{"compound": "amorphous phase of InGaZnO4 (270 K/ps quench)", "system": "O atom (bonded to 1 In, 1 Ga and 1 Zn; 3.79 Å from the defect) at interstitial H (charge +1; as a hydroxyl; nearest metals Zn at 2.5 Å, In at 2.8 Å, In at 2.8 Å, Ga at 3.0 Å and In at 3.1 Å)", "method": "HSE06 on r²SCAN geometries", "remark": "such values missed their lab check; a learned potential made the glass", "oxygen-17 quadrupolar coupling C_Q [MHz]": 4.54}